Relaxed structures from a DFT study of Cd on Ga's site at the As core of the 30° Shockley partial in GaAs (F-43m)

They can include metastable forms and reference structures, such as a clean host or a free molecule. Learned potentials proposed many of the starting structures, and made any amorphous part.

The defect in the dipole's cell (As288CdGa287, charge -3), relaxed in r2SCAN:
576
Lattice="21.4436 -19.6645 0.9696 20.3312 19.6645 -0.8532 0 0 16.0337" pbc="T T T"
As 12.491 9.407 -0.364
Ga 28.727 10.233 -0.278
As 17.187 6.121 -0.193
As 24.151 6.124 -0.153
Ga 19.504 6.933 -0.155
Ga 26.456 6.942 -0.203
As 19.485 9.39 -0.164
As 26.428 9.39 -0.203
Ga 14.824 10.214 -0.237
Ga 21.801 10.206 -0.153
As 14.851 12.676 -0.205
Ga 24.213 3.673 -0.102
As 21.804 12.66 -0.114
Ga 17.182 13.486 -0.129
Ga 24.117 13.48 -0.136
As 24.136 15.93 -0.052
As 17.241 15.942 -0.041
Ga 19.571 16.775 -0.009
Ga 15.179 0.37 0.052
Ga 26.857 -2.856 0.234
As 12.973 -0.529 0.164
Ga 13.011 -2.939 0.309
As 29.293 -6.931 0.401
As 31.64 -3.58 0.394
Ga 10.738 -6.299 0.469
Ga 31.622 -6.063 0.493
As 10.766 -3.903 0.498
As 8.396 -7.006 0.61
Ga 6.108 -2.898 0.756
Ga 33.997 -2.803 0.863
As 6.103 -0.438 0.988
Ga 3.88 0.429 1.018
As 41.185 -0.426 1.108
Ga 38.91 0.412 1.165
As 4.219 2.876 1.228
As 34.158 -0.361 1.282
Ga 6.603 3.649 1.313
As 6.642 6.122 1.393
Ga 34.488 3.751 1.51
As 34.528 6.191 1.54
Ga 8.983 6.933 1.562
Ga 11.325 10.254 1.614
As 11.418 2.768 1.655
As 32.187 2.999 1.677
As 13.681 6.113 1.709
Ga 29.908 7 1.675
As 29.896 9.432 1.699
Ga 13.726 3.642 1.773
As 27.621 6.136 1.793
Ga 16.004 6.932 1.796
As 15.995 9.395 1.78
As 22.962 9.39 1.846
Ga 18.319 10.208 1.838
Ga 25.273 10.208 1.81
As 25.268 12.654 1.848
As 9.557 -0.66 1.894
As 18.432 2.852 1.892
As 25.379 2.858 1.908
Ga 20.737 3.669 1.909
Ga 27.675 3.683 1.85
As 20.679 6.123 1.857
Ga 22.989 6.939 1.852
As 18.333 12.665 1.878
Ga 20.654 13.484 1.901
As 23.22 -0.42 2.043
As 30.04 -0.404 1.953
Ga 25.516 0.405 2.006
As 20.695 15.938 1.986
Ga 23.012 16.773 1.975
As 16.345 -0.428 2.072
Ga 11.783 0.332 2.069
Ga 18.612 0.401 2.05
As 18.723 -16.789 2.215
Ga 21.041 -15.96 2.187
As 21.046 -3.688 2.184
Ga 16.425 -2.88 2.201
Ga 23.355 -2.872 2.188
As 21.108 -13.504 2.257
Ga 16.502 -12.67 2.314
Ga 23.433 -12.689 2.272
As 16.506 -10.223 2.334
As 23.453 -10.231 2.293
Ga 18.815 -9.407 2.29
Ga 25.781 -9.421 2.344
As 18.794 -6.957 2.269
As 25.769 -6.961 2.309
Ga 14.181 -6.189 2.347
Ga 21.103 -6.14 2.254
As 14.155 -3.754 2.3
As 28.049 -3.675 2.282
Ga 30.369 -2.817 2.32
Ga 28.092 -6.133 2.378
Ga 32.166 0.659 2.378
As 30.445 -10.251 2.487
Ga 11.892 -9.469 2.453
As 11.892 -7.048 2.464
As 32.79 -6.931 2.534
Ga 9.586 -3.047 2.463
Ga 7.243 -6.188 2.635
As 7.254 -3.756 2.708
Ga 35.131 -6.149 2.757
As 35.184 -3.69 2.846
Ga 37.541 -2.89 2.944
Ga 7.479 0.331 2.932
As 2.757 -0.428 2.995
Ga 0.499 0.419 3.046
As 37.777 -0.436 3.158
Ga 35.499 0.368 3.252
As 7.807 2.783 3.308
As 35.612 2.857 3.465
Ga 10.19 3.551 3.607
As 10.163 6.055 3.584
Ga 33.382 6.996 3.568
As 12.491 9.401 3.643
Ga 31.082 3.854 3.693
As 31.051 6.266 3.685
Ga 12.487 6.919 3.688
Ga 28.739 10.235 3.725
As 14.936 2.842 3.822
As 28.839 2.866 3.843
As 17.19 6.123 3.816
Ga 26.463 6.955 3.803
As 19.489 9.392 3.843
As 26.435 9.402 3.803
Ga 14.822 10.216 3.773
As 14.843 12.681 3.806
As 21.914 2.853 3.927
Ga 17.246 3.665 3.876
Ga 24.213 3.674 3.906
As 24.158 6.127 3.854
Ga 19.507 6.937 3.853
Ga 21.805 10.211 3.854
As 21.814 12.665 3.891
Ga 17.175 13.487 3.886
Ga 24.129 13.491 3.867
As 24.168 15.94 3.942
Ga 15.131 0.388 4.03
Ga 22.063 0.402 4.042
Ga 28.911 0.386 3.978
As 17.228 15.943 3.981
Ga 19.558 16.774 4.009
As 12.862 -0.448 4.129
As 19.776 -0.419 4.064
As 26.628 -0.418 4.053
As 22.177 -16.785 4.186
Ga 17.576 -15.966 4.238
Ga 24.519 -15.962 4.207
As 17.586 -3.694 4.213
As 24.533 -3.692 4.217
Ga 19.881 -2.871 4.181
As 17.642 -13.508 4.302
As 24.586 -13.503 4.28
Ga 19.954 -12.687 4.27
As 19.969 -10.231 4.293
Ga 22.286 -9.415 4.293
As 15.339 -6.979 4.346
As 22.27 -6.959 4.269
Ga 17.635 -6.143 4.277
Ga 24.588 -6.147 4.296
Ga 12.963 -2.902 4.266
Ga 26.846 -2.862 4.25
Ga 26.931 -12.712 4.357
As 13.052 -10.238 4.448
As 26.955 -10.239 4.362
Ga 15.356 -9.419 4.356
As 29.295 -6.93 4.409
As 31.655 -3.58 4.399
Ga 29.285 -9.407 4.464
Ga 10.724 -6.209 4.458
Ga 31.626 -6.065 4.499
As 10.703 -3.787 4.478
As 8.404 -6.993 4.614
Ga 6.148 -2.871 4.749
Ga 34.035 -2.843 4.857
As 6.263 -0.424 4.938
Ga 32.25 0.654 4.862
Ga 3.997 0.402 4.963
As 41.132 -0.426 5.154
Ga 38.853 0.412 5.218
As 4.243 2.861 5.224
As 34.37 -0.429 5.282
Ga 6.63 3.611 5.318
As 6.655 6.097 5.39
Ga 34.508 3.756 5.49
As 32.225 2.978 5.642
As 34.536 6.194 5.551
Ga 8.995 6.908 5.556
Ga 11.325 10.25 5.62
As 9.437 -0.585 5.702
As 11.416 2.776 5.69
As 13.684 6.116 5.72
Ga 29.904 7.019 5.715
As 29.894 9.452 5.722
Ga 13.722 3.646 5.792
Ga 27.668 3.692 5.829
As 27.619 6.147 5.802
Ga 16.006 6.935 5.804
As 15.999 9.397 5.787
Ga 18.323 10.209 5.845
Ga 25.276 10.217 5.819
As 30.239 -0.347 5.948
As 18.435 2.855 5.905
As 25.374 2.861 5.917
Ga 20.741 3.669 5.921
As 20.681 6.124 5.865
Ga 22.992 6.942 5.858
As 22.966 9.394 5.853
As 18.343 12.665 5.882
As 25.275 12.664 5.854
Ga 20.664 13.488 5.905
Ga 18.586 0.403 6.041
Ga 25.486 0.407 6.045
As 20.717 15.941 5.987
Ga 23.039 16.779 5.97
As 16.301 -0.42 6.056
As 23.204 -0.422 6.07
Ga 11.615 0.32 6.091
As 18.711 -16.789 6.229
Ga 21.032 -15.961 6.2
As 21.046 -3.69 6.201
Ga 16.404 -2.872 6.201
Ga 23.353 -2.873 6.202
As 21.104 -13.504 6.269
Ga 16.509 -12.671 6.323
Ga 23.429 -12.684 6.283
As 16.512 -10.227 6.35
As 23.454 -10.226 6.302
Ga 18.818 -9.407 6.303
Ga 25.782 -9.414 6.349
As 18.795 -6.957 6.285
As 25.777 -6.951 6.315
Ga 14.163 -6.149 6.342
Ga 21.103 -6.142 6.268
As 14.118 -3.704 6.281
As 28.072 -3.653 6.286
Ga 30.397 -2.78 6.318
Ga 28.102 -6.115 6.382
As 30.449 -10.268 6.486
Ga 11.883 -9.426 6.46
As 11.87 -6.994 6.459
As 32.786 -6.934 6.543
Ga 9.55 -2.862 6.48
Ga 7.249 -6.164 6.64
As 7.262 -3.734 6.717
Ga 35.126 -6.149 6.777
As 35.17 -3.688 6.882
Ga 37.522 -2.88 6.966
As 2.835 -0.422 6.957
Ga 7.623 0.316 7.025
Ga 0.564 0.415 7.027
As 37.693 -0.419 7.216
Ga 35.404 0.445 7.342
As 7.811 2.795 7.342
As 35.597 2.902 7.486
Ga 10.181 3.576 7.627
As 10.166 6.074 7.595
Ga 33.374 7.002 7.575
Ga 31.083 3.737 7.678
As 31.071 6.188 7.682
Ga 12.489 6.929 7.697
As 12.495 9.409 7.65
Ga 28.732 10.261 7.734
As 14.933 2.849 7.835
As 28.811 2.891 7.841
As 17.191 6.128 7.826
Ga 26.459 6.955 7.814
As 26.435 9.405 7.812
Ga 14.827 10.215 7.78
As 14.854 12.678 7.811
Ga 28.997 0.447 7.913
As 21.914 2.854 7.939
Ga 17.242 3.669 7.888
Ga 24.215 3.678 7.916
As 24.154 6.131 7.865
Ga 19.509 6.94 7.862
As 19.491 9.396 7.853
Ga 21.808 10.215 7.862
As 21.817 12.669 7.9
Ga 17.186 13.488 7.888
Ga 24.132 13.498 7.874
As 26.7 -0.405 8.032
Ga 15.112 0.394 8.035
As 17.249 15.943 7.977
As 24.171 15.947 7.952
Ga 19.583 16.775 8.009
As 12.842 -0.431 8.091
As 19.743 -0.418 8.066
Ga 22.034 0.401 8.053
As 22.193 -16.787 8.185
Ga 24.534 -15.966 8.199
As 17.565 -3.688 8.218
As 24.544 -3.686 8.224
Ga 19.864 -2.87 8.187
Ga 17.579 -15.961 8.255
As 17.643 -13.505 8.316
As 24.594 -13.506 8.28
Ga 19.956 -12.686 8.282
Ga 26.937 -12.712 8.348
As 19.975 -10.229 8.303
Ga 22.291 -9.412 8.303
As 15.32 -6.967 8.341
As 22.277 -6.957 8.279
Ga 17.621 -6.139 8.284
Ga 24.595 -6.142 8.302
Ga 12.943 -2.878 8.278
Ga 26.859 -2.854 8.252
As 26.956 -10.239 8.361
Ga 15.344 -9.41 8.357
As 29.292 -6.929 8.412
As 31.64 -3.581 8.41
As 13.033 -10.217 8.457
Ga 29.285 -9.405 8.457
Ga 10.711 -6.157 8.466
Ga 31.621 -6.064 8.508
As 10.674 -3.733 8.475
As 8.401 -6.972 8.621
Ga 6.151 -2.866 8.758
Ga 33.996 -2.805 8.88
As 6.267 -0.412 8.959
Ga 4.002 0.411 8.971
As 41.204 -0.427 9.141
Ga 38.924 0.41 9.193
As 4.241 2.872 9.229
As 34.156 -0.363 9.303
Ga 6.617 3.652 9.315
As 6.65 6.129 9.395
Ga 34.488 3.751 9.527
Ga 8.986 6.95 9.549
As 34.529 6.191 9.557
Ga 11.329 10.26 9.626
As 11.408 2.791 9.699
As 32.188 3 9.694
As 13.684 6.124 9.729
Ga 29.91 7.015 9.691
As 29.893 9.452 9.713
As 9.441 -0.554 9.807
Ga 13.714 3.654 9.804
As 27.623 6.145 9.809
Ga 16.007 6.939 9.815
As 16 9.402 9.797
Ga 25.275 10.218 9.826
As 18.427 2.855 9.916
As 25.381 2.861 9.925
Ga 20.735 3.67 9.93
Ga 27.677 3.689 9.867
As 20.679 6.125 9.874
Ga 22.99 6.942 9.869
As 22.965 9.395 9.862
Ga 18.324 10.214 9.854
As 18.344 12.672 9.894
As 25.272 12.665 9.862
Ga 20.666 13.492 9.915
As 30.041 -0.404 9.97
Ga 25.517 0.408 10.024
As 20.721 15.947 10.002
Ga 23.046 16.782 9.982
As 16.28 -0.415 10.068
As 23.221 -0.419 10.06
Ga 11.639 0.329 10.084
Ga 18.566 0.401 10.05
As 18.73 -16.791 10.233
Ga 21.048 -15.963 10.202
As 21.045 -3.687 10.201
Ga 16.386 -2.866 10.211
Ga 23.354 -2.871 10.205
As 21.113 -13.507 10.275
Ga 16.503 -12.668 10.332
Ga 23.438 -12.691 10.287
As 23.456 -10.232 10.31
Ga 18.816 -9.406 10.308
As 18.793 -6.955 10.286
As 25.772 -6.961 10.323
Ga 14.153 -6.147 10.346
Ga 21.103 -6.139 10.272
As 14.101 -3.71 10.284
As 28.051 -3.676 10.299
Ga 30.37 -2.817 10.336
As 16.507 -10.221 10.351
Ga 25.783 -9.422 10.353
Ga 28.094 -6.134 10.392
Ga 32.165 0.66 10.395
As 30.447 -10.239 10.487
Ga 11.868 -9.387 10.472
As 11.841 -6.94 10.486
As 32.792 -6.926 10.548
Ga 9.54 -2.841 10.505
Ga 7.246 -6.169 10.65
As 7.265 -3.74 10.722
Ga 35.134 -6.146 10.773
As 35.188 -3.688 10.862
Ga 37.546 -2.89 10.96
As 2.864 -0.417 10.988
Ga 7.591 0.388 10.993
Ga 0.576 0.413 11.055
As 37.779 -0.437 11.176
Ga 35.5 0.367 11.269
As 7.791 2.847 11.338
As 35.616 2.855 11.48
Ga 10.159 3.651 11.602
As 10.153 6.127 11.58
Ga 33.377 7.01 11.572
Ga 31.082 3.857 11.707
As 31.05 6.271 11.697
Ga 12.49 6.942 11.703
As 12.496 9.42 11.658
Ga 28.741 10.243 11.743
As 14.918 2.843 11.845
As 17.187 6.125 11.835
Ga 26.463 6.958 11.819
As 26.435 9.407 11.82
Ga 14.827 10.226 11.789
As 14.849 12.69 11.822
As 21.912 2.853 11.944
As 28.84 2.868 11.858
Ga 17.23 3.664 11.898
Ga 24.212 3.674 11.923
As 24.158 6.128 11.871
Ga 19.505 6.937 11.87
As 19.49 9.394 11.86
Ga 21.806 10.213 11.87
As 21.818 12.669 11.909
Ga 17.182 13.492 11.9
Ga 24.134 13.494 11.885
Ga 15.067 0.381 12.047
Ga 22.046 0.4 12.05
Ga 28.911 0.387 11.994
As 17.237 15.948 11.996
As 24.176 15.948 11.967
Ga 19.57 16.777 12.019
As 12.809 -0.451 12.081
As 19.753 -0.417 12.062
As 26.629 -0.419 12.069
As 22.194 -16.787 12.198
Ga 24.533 -15.967 12.208
As 17.569 -3.688 12.216
As 24.534 -3.694 12.232
Ga 19.867 -2.869 12.19
Ga 17.58 -15.966 12.253
As 17.645 -13.508 12.317
As 24.596 -13.506 12.292
Ga 19.958 -12.688 12.285
As 19.973 -10.231 12.308
Ga 22.29 -9.415 12.309
As 15.324 -6.961 12.342
As 22.271 -6.96 12.285
Ga 17.626 -6.136 12.286
Ga 24.59 -6.149 12.311
Ga 12.941 -2.864 12.283
Ga 26.848 -2.864 12.267
Ga 26.935 -12.7 12.358
As 13.044 -10.219 12.441
As 26.957 -10.231 12.373
Ga 15.35 -9.403 12.362
As 29.298 -6.929 12.423
As 31.656 -3.579 12.415
Ga 29.289 -9.406 12.474
Ga 10.68 -6.094 12.513
Ga 31.628 -6.063 12.515
As 8.394 -6.982 12.634
As 10.632 -3.635 12.554
Ga 6.169 -2.898 12.768
Ga 34.036 -2.843 12.873
Ga 32.248 0.656 12.878
As 6.352 -0.437 12.954
Ga 4.062 0.412 12.999
As 41.161 -0.423 13.151
Ga 38.873 0.413 13.223
As 4.247 2.874 13.241
As 34.367 -0.428 13.296
Ga 6.607 3.674 13.326
As 6.649 6.141 13.408
Ga 34.509 3.757 13.499
As 11.344 2.907 13.649
As 34.536 6.195 13.552
Ga 8.993 6.934 13.574
Ga 11.327 10.258 13.638
As 32.225 2.981 13.656
As 13.685 6.133 13.737
Ga 29.904 7.015 13.73
As 29.893 9.447 13.737
Ga 13.679 3.663 13.794
Ga 27.667 3.69 13.844
As 27.617 6.144 13.817
Ga 16.006 6.945 13.822
As 16.001 9.405 13.804
Ga 25.267 10.2 13.837
As 18.429 2.85 13.919
As 25.374 2.858 13.933
Ga 20.735 3.665 13.937
As 20.677 6.12 13.881
Ga 22.987 6.934 13.875
As 22.957 9.385 13.871
Ga 18.325 10.212 13.862
As 25.254 12.643 13.878
As 18.343 12.668 13.899
Ga 20.664 13.489 13.922
As 30.238 -0.347 13.965
Ga 18.576 0.397 14.049
As 20.714 15.944 14.005
Ga 23.035 16.781 13.991
As 16.294 -0.424 14.06
As 23.197 -0.424 14.078
Ga 25.481 0.405 14.057
As 18.719 -16.788 14.243
Ga 21.041 -15.963 14.212
As 21.041 -3.689 14.208
Ga 16.399 -2.873 14.214
Ga 23.349 -2.875 14.214
Cd 11.549 0.372 14.198
As 21.11 -13.505 14.283
Ga 16.509 -12.667 14.333
Ga 23.435 -12.687 14.295
As 23.457 -10.227 14.318
Ga 18.817 -9.405 14.315
As 18.792 -6.955 14.292
As 25.779 -6.952 14.332
Ga 21.101 -6.141 14.28
As 14.114 -3.709 14.285
As 28.073 -3.656 14.304
Ga 30.398 -2.78 14.335
As 16.509 -10.221 14.355
Ga 25.785 -9.415 14.366
As 11.87 -7.001 14.449
Ga 14.164 -6.149 14.352
Ga 28.105 -6.119 14.4
As 30.449 -10.25 14.507
Ga 11.881 -9.433 14.457
As 32.788 -6.927 14.561
Ga 7.227 -6.212 14.664
Ga 9.507 -2.984 14.697
Ga 35.128 -6.145 14.793
As 7.216 -3.787 14.76
As 35.171 -3.685 14.897
Ga 37.523 -2.877 14.978
As 2.845 -0.417 14.972
Ga 0.567 0.415 15.033
Ga 7.298 0.378 15.088
As 37.695 -0.416 15.218
As 7.751 2.821 15.344
As 9.437 -0.644 15.424
Ga 35.404 0.449 15.351
As 35.596 2.906 15.498
Ga 10.15 3.601 15.615
As 10.143 6.093 15.629
Ga 33.378 6.986 15.579
Ga 31.082 3.733 15.694
As 31.071 6.182 15.696
Ga 12.48 6.926 15.713
As 14.919 2.826 15.834
Ga 28.994 0.444 15.929
As 28.81 2.888 15.856
Ga 17.227 3.66 15.898
As 26.696 -0.407 16.046
As 21.913 2.85 15.953
As 19.746 -0.42 16.076
Ga 22.035 0.397 16.066
As 22.19 -16.786 16.204
Ga 24.528 -15.965 16.22
As 17.572 -3.694 16.225
As 24.541 -3.687 16.238
Ga 19.869 -2.871 16.2
Ga 17.579 -15.959 16.267
As 17.641 -13.502 16.327
As 24.593 -13.505 16.299
Ga 19.956 -12.685 16.295
As 19.973 -10.228 16.317
Ga 22.29 -9.412 16.318
As 22.274 -6.956 16.292
Ga 17.626 -6.143 16.296
Ga 24.594 -6.143 16.319
Ga 26.933 -12.704 16.376
As 13.041 -10.239 16.45
As 26.955 -10.234 16.386
Ga 15.347 -9.416 16.369
As 15.325 -6.972 16.351
Ga 29.286 -9.407 16.486
